Calculated properties

the reaction Ru(CH2CHCHCH2)(PhEt)* → Ru(CH2CHCHCH)(PhEt)* + H* on Ru(0001) precovered with 7.5 O per nm², 1.59 nm² cell, PhEt: ethylbenzene
functional: r²SCAN+rVV10//rev-vdW-DF2
remark: the same calculation in rev-vdW-DF2 missed its lab check on clean surfaces' barriers; the barrier may be far too high, as the path may not begin at the reactant's lowest pose
transition-state energy relative to the gas-phase reactant: -2.02 eV
change in transition-state energy from the clean surface, with both energies relative to the gas: 1.54 eV